Calculated properties

- regular Si-O bond near the interface of SiO2 on the polar faces of 4H-SiC (model 3), 0.2 Å into the amorphous SiO2 from interface 1, the Si face, (0001), of 4H-SiC against SiO2, total charge 0, reaction: Si-O + HF → Si-F + H-O: HISS + transition-state theory with a kT/h prefactor (remark: one path at one site in one model; not checked against measurements) common logarithm of the forward rate coefficient in s⁻¹, with zero-point correction, at 125 °C 2.5, common logarithm of the forward rate coefficient in s⁻¹, with zero-point correction, at 400 °C 7.0, common logarithm of the zero-point-corrected back-reaction rate in s⁻¹ at 125 °C -8.2, common logarithm of the zero-point-corrected back-reaction rate in s⁻¹ at 400 °C 0.6
- Si dangling bond back-bonded to two Si and one O near the HfSiO4/Si(001) interface, 0.6 Å into the Si from interface 2, the lower (001) face of Si against HfSiO4, total charge -1, reaction: Si-H + H in a bond of the channel → bare Si + H2: HISS + transition-state theory with a kT/h prefactor (remark: one path at one site in one model; the bonds that change differ from those named; the same calculation in HSE06 missed its lab check) common logarithm of the forward rate coefficient in s⁻¹, with zero-point correction, at 125 °C -5.1, common logarithm of the forward rate coefficient in s⁻¹, with zero-point correction, at 400 °C 2.5, common logarithm of the zero-point-corrected back-reaction rate in s⁻¹ at 125 °C 5.8, common logarithm of the zero-point-corrected back-reaction rate in s⁻¹ at 400 °C 8.9